With r2SCAN, we obtain for Al2PAs (R3m) (remark: doubtful: it includes the strain energy of another functional's geometry) an energy of formation of -0.68 eV per atom.

With PBE+D3(BJ), we obtain for ordered Mg0.5Zn0.5O (Cm, no. 8) (remark: doubtful: it includes the strain energy of another functional's geometry) an energy of formation of -2.06 eV per atom.

Calculations on CaO6Ru2Sr (I-42m, no. 121) with r2SCAN (remark: doubtful: it includes the strain energy of another functional's geometry) yield an energy of formation of -2.06 eV per atom.

With PBEsol, we obtain for ordered Ge0.5Si2.5N4 (R-3m, no. 166) (remark: doubtful: it includes the strain energy of another functional's geometry) an energy of formation of -0.97 eV per atom.

Calculations on Zr2SiGeO8 (Pmmm) with MACE-MPA-0 (machine-learned potential) yield an energy of formation of -2.69 eV per atom.

Calculations on Al3Ga2InP6 (Pm, no. 6) with LDA (remark: doubtful: it includes the strain energy of another functional's geometry) yield an energy of formation of -0.46 eV per atom.

With PBEsol, we obtain for Co3Pt2Mn (P4/mmm) an energy of formation of 0.00 eV per atom.

Calculations on Al9CdMnMo (P-6m2, no. 187) with PET-OMat-S (machine-learned potential) yield an energy of formation of -0.04 eV per atom.

With PBE, we obtain for AlC2Hf (P4/mmm, no. 123) an energy of formation of -0.07 eV per atom.

Calculations on BiP3Se2Te4 (Imm2) with revPBE yield an energy of formation of 0.21 eV per atom.

With LAK, we obtain for MoReS4 (R3m, no. 160) (remark: doubtful: it includes the strain energy of another functional's geometry) an energy of formation of -0.59 eV per atom.

Calculations on ordered Hf0.5Zr0.5N (P4/mmm, no. 123) with PBE yield an energy of formation of -1.74 eV per atom.

Calculations on As3H2NaO9 (P-1, no. 2) with LAK (remark: doubtful: it includes the strain energy of another functional's geometry) yield an energy of formation of -1.42 eV per atom.

With PET-OMat-S (machine-learned potential), we obtain for GeS4Sb4 (P-3m1, no. 164) (remark: doubtful: it includes the strain energy of another functional's geometry) an energy of formation of -0.12 eV per atom.

With PBE, we obtain for Al2As5B3 (C2, no. 5) an energy of formation of -0.06 eV per atom.

With r2SCAN, we obtain for ordered In0.75Ga0.25Te (I-42m, no. 121) (remark: doubtful: it includes the strain energy of another functional's geometry) an energy of formation of -0.35 eV per atom.

With rSCAN, we obtain for AlGaIn6S8 (Amm2, no. 38) (remark: doubtful: it includes the strain energy of another functional's geometry) an energy of formation of -0.71 eV per atom.

Calculations on La3LuO6 (Cm, no. 8) with LDA yield an energy of formation of -3.79 eV per atom.

With PBE+D3(BJ), we obtain for CdO2Sn (P4mm, no. 99) an energy of formation of -1.01 eV per atom.

Calculations on HfO8TiZr2 (I-4, no. 82) with PBEsol yield an energy of formation of -3.47 eV per atom.

Calculations on As3Ga2In3P2 (R3m, no. 160) with r²SCAN+rVV10 yield an energy of formation of -0.35 eV per atom.

With r2SCAN, we obtain for Hf2NbO8Zr (Pmm2, no. 25) (remark: doubtful: it includes the strain energy of another functional's geometry) an energy of formation of -3.53 eV per atom.

Calculations on CN4Nb3Zr2 (Immm, no. 71) with optB88-vdW (remark: doubtful: it includes the strain energy of another functional's geometry) yield an energy of formation of -1.29 eV per atom.

With PET-OMAD-S (machine-learned potential), we obtain for B4PSb3 (Cm, no. 8) an energy of formation of 0.26 eV per atom.

With PBE, we obtain for GeLi8O8Pb (Amm2, no. 38) an energy of formation of -1.82 eV per atom.

Calculations on luberoite (Pt5Se4) with r2SCAN yield an energy of formation of -0.38 eV per atom. As measured, Pt5Se4 (P21/c) has a formation enthalpy of -265.4 kJ/mol (298 K).

With SCAN, we obtain for Ge7Pb3 (R3m, no. 160) (remark: doubtful: it includes the strain energy of another functional's geometry) an energy of formation of 0.18 eV per atom.

Calculations on AsB4PSb2 (Pm, no. 6) with PET-OMat-S (machine-learned potential) yield an energy of formation of 0.15 eV per atom.

With PBEsol, we obtain for LaNbO4 (lanthanum niobate) (P-4m2, no. 115) an energy of formation of -2.90 eV per atom.

With PBE+D2, we obtain for Ga4NP3 (P-43m, no. 215) (remark: doubtful: it includes the strain energy of another functional's geometry) an energy of formation of -0.35 eV per atom.

Calculations on AlB4P5 (R3m, no. 160) with PBE yield an energy of formation of -0.29 eV per atom.

Calculations on CSi3 (P21/m, no. 11) with vdW-DF-cx (remark: doubtful: it includes the strain energy of another functional's geometry) yield an energy of formation of 0.63 eV per atom.